Calculated properties

AlN(10-10) fully covered with Al–NH₂ and N–H groups (one adsorbate per top-layer Al or N), band of the wag of NH2 bonded to Al (mixed with the rock of NH2 bonded to Al; the higher in wavenumber of 2 such; 3 modes per cell) at the reacting site after the step N-H* + MoO2Cl2 → N-MoO2Cl* + HCl, supercell cross-section 0.9 nm² by r2SCAN+rVV10 (remark: not checked against measurements; the product may have lower forms) => infrared intensity per cell for polarization perpendicular to the surface 4.8 km/mol
self-trapped holes (a peroxide at charge +2) in amorphous Ga-Zn oxide (Ga:Zn = 5:1) by HSE06 (relaxed in HSE06) (remark: a learned potential made the glass; not checked against measurements, and a related check on crystals missed) => s.d. of the (+2/0) transition energy level across sites at the valence band maximum (VBM) 0.12 eV, s.d. of the (+2/+1) transition energy level across sites at the valence band maximum (VBM) 0.28 eV, s.d. of the (+1/0) transition energy level across sites at the valence band maximum (VBM) 0.29 eV, VBM-referenced (+2/0) transition level standard deviation over sites at the upper edge of the valence band 0.13 eV, VBM-referenced (+2/+1) transition level standard deviation over sites at the upper edge of the valence band 0.35 eV, VBM-referenced (+1/0) transition level standard deviation over sites at the upper edge of the valence band 0.22 eV
amorphous In-Ga oxide (In:Ga = 3:1), O atom (bonded to 3 In and 1 Ga at 1.88 to 2.30 Å), defect-free, quenched sample 8 by r2SCAN with semicore states (remark: such values missed their lab check; a learned potential made the glass) => electric quadrupole coupling constant C_Q of the O-17 nucleus -2.37 MHz
reaction Co(Me-amd)2* → Co(CH3NC(CH3)NCH2)(Me-amd)* + H* on Co/Si-terminated CoSi(100) precovered with 3.8 I per nm², 1.56 nm² cell, Me-amd: N,N'-dimethylacetamidinate by r2SCAN+rVV10//rev-vdW-DF2 (remark: the same calculation in rev-vdW-DF2 missed its lab check on clean surfaces' barriers; the energy of spin polarization is rev-vdW-DF2's; the barrier may be far too high, as the path may not begin at the reactant's lowest pose; the search may have missed a lower arrangement of the layer; the slab's lower magnetic state isn't used; may be bound too weakly, as this method favours another spin) => activation energy (E_a) relative to the adsorbed reactant state 1.75 eV
amorphous In-Ga-Zn oxide (In:Ga:Zn = 4:1:1), O atom (bonded to 3 In and 1 Zn; 3.15 Å from the defect) at interstitial H (charge -1; as a hydroxyl; nearest metals Zn at 2.3 Å, In at 2.6 Å, In at 2.6 Å, Zn at 2.9 Å and In at 3.0 Å) by LAK on r2SCAN geometries (remark: such values missed their lab check; a learned potential made the glass; it may ionize in a larger cell; metals trap two of the electrons, and in HSE06 such forms are almost never as stable as charge +1) => electric quadrupole coupling constant C_Q of the O-17 nucleus -2.10 MHz
H-terminated Si(001)-(2×1) except at the reaction site, reaction GeCl4(g) → GeCl3* + Cl* (dissociative adsorption) at neighbouring atoms of two dimers in one row (bare Si and bare Si), periodic surface cell, 2.36 nm² by RPBE//r2SCAN+rVV10 (remark: r2SCAN+rVV10 missed its lab check on barriers; a lower path may exist) => activation barrier from the adsorbed state 0.43 eV, apparent barrier referenced to separated reactants 0.65 eV, activation energy for the back reaction 3.08 eV, overall kinetic barrier (largest cumulative energy climb between any state and a later one) 0.65 eV
a-InGaO (In:Ga = 1:5), O atom (neighbours Ga at 1.88 Å (which has 4 O), Ga at 1.92 Å (5 O), Ga at 1.92 Å (5 O)), quenched structure 4, no defects, broadening of 1 eV, energy axis shifted so the ZnO peak matches experiment by r2SCAN with a full core hole (remark: not checked against measurements; a learned potential made the glass) => oxygen K-edge photoabsorption cross section at peak 1 of 3 1.21 Mb, oxygen K-edge photoabsorption cross section at peak 2 of 3 0.90 Mb, O K-edge XAS peak height (absolute cross section, 3rd of 3 peaks) 0.78 Mb
a-InZnO (In:Zn = 1:5), Zn atom (bonded to 4 O; 2.35 Å from the defect) at an O vacancy holding two H (charge +2; as one H on metal and a hydroxyl; the missing O was bonded to 4 Zn; nearest metals Zn at 1.9 Å, Zn at 2.0 Å, Zn at 2.2 Å, Zn at 2.4 Å and Zn at 2.7 Å) by r2SCAN meta-GGA (remark: such values missed their lab check; a learned potential made the glass; the sign means little, as η is near 1) => C_Q (e²qQ/h) of ⁶⁷Zn 28.5 MHz, η (EFG) 0.93
β-Si₃N₄(0001) functionalized with 6.0 NH₂ and 6.0 NH per square nanometer, reaction N-H* + N-Ti(OiPr)3* → (N)2Ti(OiPr)2* + iPrOH (later ligand exchange; following N-H* + Ti(OiPr)4 → N-Ti(OiPr)3* + iPrOH; the grafted Ti is bonded to one NH of the surface), slab area 1.50 nm² per cell by HSE06-D3(BJ)//r2SCAN+rVV10 => computed thin-slab E_g including surface states prior to reaction 3.80 eV, vacuum-aligned highest occupied eigenvalue of the initial slab -4.94 eV, pre-reaction slab LUMO (vs. vacuum) -1.14 eV, computed gap between the highest occupied and lowest unoccupied levels of the thin slab at the transition state (surface states included) 3.82 eV
the aqueous oxidation of the Si-Si bond of SiH2F-SiH3 (a cluster model of silicon) by H2SO5, 3 further explicit waters, etchant at 1 mol/L, its parts already together, multistep oxidation by r2SCAN-D4/SMD//B3LYP-D4 (remark: this method missed its lab check) => maximum Gibbs energy rise from the reactants or any minimum to a later transition state at 25 °C 77.2 kJ/mol, log10 k (Eyring, per bond, k in s⁻¹, 25 °C, 1 M preassociated etchant) -0.7
wurtzite AlN with 16.7% Be and 16.7% Ti on the cation sublattice, σ = 0, Al₃₂Be₈Ti₈N₄₈ SQS (one configuration), homogeneous P reversal, wurtzite → h-BN-like → inverted wurtzite by r2SCAN+rVV10 => average displacement of the anions with respect to the cations 1.107 Å, effective anion charge averaged over the switching path -2.97 e
gas-phase reaction of NbCl₅ with CH₃C(O)OH to form Nb(CH₃C(O)O)Cl₄ by proton transfer and HCl elimination by ωB97X-D3(BJ) => entropy of reaction at 298 K and 1 bar -25.4 J/(mol K), vibrational zero-point term in Δ_rH -11.9 kJ/mol
GaF3(01-12) at its fivefold site, reaction GaBr* + F* + SiBr4(g) → GaBr2* + SiFBr3(g) at a top Ga atom (originally bonded to 5 F), 2.01 nm² cell by rev-vdW-DF2//r2SCAN+rVV10 (remark: not checked against measurements; a state may be metastable) => ΔE_rxn for the ligand-uptake step -0.34 eV
ZrSiO4 [I41/amd], N on O's site next to N on O's site, charge -1, spin 1/2, about C1 symmetry, nucleus: Zr with 7 O at 2.13 to 2.30 Å and 1 N at 2.16 Å, 2.16 Å from the atom with the most spin by DD-PBE0 on HSE06 geometries (remark: this charge is never the stable one; the isotropic part lacks core polarization) => anisotropic component (A∥ − A_iso)/2 of the ⁹¹Zr hyperfine tensor -1.14 MHz
the reaction CCHCHCC* → CHCHCC* + C* on Al/Ru-terminated RuAl(110) by rev-vdW-DF2 (remark: this method missed its lab check) => activation energy (E_a) relative to the adsorbed reactant state 1.41 eV
one W atom on free-standing pristine monolayer 1T-PtS2 by RPBE on r2SCAN+rVV10 geometries (remark: the same calculation in r2SCAN+rVV10 missed its lab check; may not be converged; at its deepest site the atom has taken the place of one Pt, which it pushed off) => adsorption energy at the most stable site, relative to the isolated atom (positive = bound) 5.47 eV
a-GaZnO (Ga:Zn = 1:2), Zn atom (neighbours O at 1.88, 1.95, 2.01 and 2.01 Å; nearest metal Zn at 2.89 Å; 2.44 Å from the defect) at interstitial H (charge +1; as a hydroxyl; nearest metals Zn at 2.4 Å, Zn at 2.4 Å, Zn at 2.4 Å, Ga at 2.6 Å and Zn at 2.8 Å) by LAK on r2SCAN geometries (remark: such values missed their lab check; a learned potential made the glass; includes a lasting rearrangement of the glass) => C_Q (e²qQ/h) of ⁶⁷Zn 21.5 MHz, η (EFG) 0.74
moly disilicide [I4/mmm], (001) cleavage through a layer of substitutional W on Mo sites, C11b structure, 2.44 W per nm² or 1 per 4 primitive cells of the plane, charge-neutral cell, cleaved between atomic planes 1.33 Å apart, Si-terminated on both sides by r2SCAN meta-GGA => cohesive stress at a rigid separation of 0.25 Å 27.6 GPa, cohesive stress at a rigid separation of 0.45 Å 34.8 GPa, cohesive stress at a rigid separation of 0.58 Å 35.7 GPa, cohesive stress at a rigid separation of 0.65 Å 35.4 GPa, cohesive stress at a rigid separation of 0.9 Å 32.1 GPa, cohesive stress at a rigid separation of 1.4 Å 18.9 GPa
zinc monoxide, Cu(Zn)–Na(Zn) pair, most favourable atomic arrangement for each defect charge by r2SCAN meta-GGA (remark: not checked against measurements) => relaxation volume in charge state 0 3.6 Å³, dE_f/dε for biaxial strain in the (001) plane, tension positive, q = 0 -30 meV/%, minimum ∂E_form/∂ε over orientations, uniaxial tension along [100] with lateral relaxation, charge state 0 -12 meV/%, strain derivative of the defect formation energy for uniaxial stress along [100] (tensile strain positive), charge state 0, maximum over defect orientations 1 meV/%
initially bare bixbyite In2O3(111), after replacing 5.1 O per nm² by 2 F each, removal of one surface atom as InF3(g), 1.78 nm² cell by HSE06//r2SCAN+rVV10 (remark: not checked against measurements; a rebuilt layer, which a real surface needn't reach; an upper bound) => minimum removal energy over the sites sampled, any ligands coming from the surface 3.84 eV
single Rh atom adsorbed on Mo(211) by transition-state theory on RPBE with r2SCAN+rVV10's prefactor (remark: the same calculation in r2SCAN+rVV10 missed its lab check on barriers) => jump rate per path along the easiest diffusion direction at 25 °C 550000 s⁻¹, jump rate per path along the easiest diffusion direction at 100 °C 1.1e+07 s⁻¹, jump rate per path along the easiest diffusion direction at 250 °C 3.6e+08 s⁻¹, jump rate per path along the easiest diffusion direction at 400 °C 2.5e+09 s⁻¹
bare Re(0001), ordered monolayer of the amine C10H6F17N (R-NH2 → RNH2*, R = 1H,1H,2H,2H-perfluorodecyl), 3.81 molecules per nm², 1 per cell by rev-vdW-DF2 => number of tail bonds in the gauche conformation 0 per cell, ⟨N_bonds⟩ (molecule–surface) 1 per molecule, N_ads–Re_surf bond distance 2.30 Å
reaction 3 MoBr4(g) + SiHCl3(g) + 11/2 H2(g) → Mo3Si(s) + 3/2 Br2(g) + 9 HBr(g) + 3 HCl(g) by CCSD(T) with measured sublimation enthalpies and rev-vdW-DF2's formation energy of the solid => Δ_rH(298 K) 2.08 eV
monoclinic ZrO₂, space group P21/c, with Sr on 6.25% and Nb on 12.5% of cation sites, relaxed lattice parameters and positions (zero stress), one Zr₂₆Nb₄Sr₂O₆₄ SQS, no configurational averaging by DFT-LDA (remark: not checked against measurements) => ε_∞ (mean) 5.44
amorphous In-Ga-Zn-O (In:Ga:Zn = 1:1:4), Ga atom (bonded to 4 O and 1 H; to 5 O without the defect; 1.88 Å from the defect) at an O vacancy holding one H (charge +1; as H on metal; the missing O was bonded to 2 Ga and 2 Zn; nearest metals Ga at 1.8 Å, Ga at 1.9 Å, Zn at 2.5 Å, Zn at 2.7 Å and Zn at 3.3 Å) by HSE06 on r2SCAN geometries (remark: such values missed their lab check; a learned potential made the glass; includes a lasting rearrangement of the glass) => C_Q(⁷¹Ga) 17.9 MHz
reaction of the OH⁻ anion with AlCl₂(H₂O)–OAl(OH)₂(H₂O) (model compound for Al₂O₃) that cleaves the Al–O linkage in water, extra explicit H2O: 3, etchant: 1 mol/L, reaction type: hydrolysis by B3LYP-D4/C-PCM (remark: this method missed its lab check; the metal has fewer neighbors than in many solids, so may react far more easily than its film; the metal may hold too few waters; ωB97M-V's barriers on metals are below measured ones; forms with a further bridge, which can be much lower, were left out) => ΔG at 25 °C from the lower to the upper of the two points defining the ωB97M-V barrier 15.3 kJ/mol
monoclinic zirconium(IV) oxide [P2₁/c], Al(Zr)–La(Zr) pair, charge -1, spin 1/2, about C1 symmetry, nucleus: Al with 6 O at 1.86 to 2.16 Å, part of the defect, 1.88 Å from the atom with the most spin by DD-PBE0 on HSE06 geometries (remark: this charge is never the stable one) => aluminum-27 nuclear quadrupole coupling eQV_zz/h -3.85 MHz, site spin magnetisation (Voronoi-cell integration) -0.004 electrons
NH₃-promoted hydrolytic cleavage of the Si–N bond of Si(OSiH₃)₂(NH₂)-NHSiH₃ (a cluster representing silicon oxynitride) in water, plus 3 explicit H2O, etchant conc. 1 M, proceeding associatively by r2SCAN-D4/SMD//B3LYP-D4 (remark: this method missed its lab check; probably overstates the barrier, as another protonated group would leave first; ωB97M-V's Si-N barriers are far below those from measured etch rates) => maximum Gibbs energy rise from the reactants or any minimum to a later transition state at 25 °C 36.2 kJ/mol, common logarithm of the transition-state theory (TST) rate per bond per second in 1 molar etchant at 25 °C 6.5
the gas-phase abstraction Al(CH3)2Cl + NH2 → Al(CH2)(CH3)Cl + NH3 by transition-state theory with Eckart tunneling on ωB97M-V//ωB97X-D3(BJ) (remark: overstated, as the saddle lies below the reactants) => log₁₀[k_∞(100 °C)/(cm³ molec⁻¹ s⁻¹)] -10.0, log₁₀[k_∞(200 °C)/(cm³ molec⁻¹ s⁻¹)] -10.6, log₁₀[k_∞(300 °C)/(cm³ molec⁻¹ s⁻¹)] -11.0, log₁₀[k_∞(400 °C)/(cm³ molec⁻¹ s⁻¹)] -11.3
alpha-dibismuth triselenide, Niᵢ by HSE06 hybrid DFT (remark: a lower state may be missing; spin-orbit coupling matters here, and is left out; less sure for a partly filled d or f shell; this method missed its lab check) => charge-state transition level (+2/+1) referenced to the VBM 0.64 eV, charge-state transition level (+2/+1) under the CBM 0.20 eV
Si-rich a-SiN:H with 13 at.% H (Si₅₂N₅₆H₁₆ model), reaction Si-Si + HCl → Si-Cl + H-Si of one molecule with one Si-Si bond, at the bond with the lowest TS energy found by r2SCAN+rVV10 (remark: barely checked against measurements; the glass is a bond-switching model; probably about 0.2 eV too low, to judge by coupled cluster on molecules; the molecule may have easier ways to react; the attacked bond doesn't fully break; a higher saddle may lie on the way) => ΔE‡ relative to the molecule's lowest minimum beside the bond 1.24 eV
P-3m1 hexagonal La₂O₃ (01-11) film, free-standing, 6 cation layers, planes indexed in a 3.9 × 3.9 × 6.1 Å lattice, (2×1) surface mesh, loading of 8 H₂O/55 Å² on each face by r2SCAN+rVV10 (remark: not checked against measurements) => effective coordination number in cation layer 1 from the surface, averaged over both faces 7.0, effective coordination number in cation layer 2 from the surface, averaged over both faces 6.1, effective coordination number in cation layer 3 from the surface, averaged over both faces 6.0